Formula; Space group; Case; Method; Density of states within about 0.2 eV of the Fermi level [states/eV per atom]; Energy relative to the unstrained cell [meV/atom]; Uniaxial stress, positive in tension [GPa]
Hf3CoNi2Si3; P3m1; +1.5% uniaxial strain along [0001]; DFT-PBEsol; 0.627; 1.472; 2.066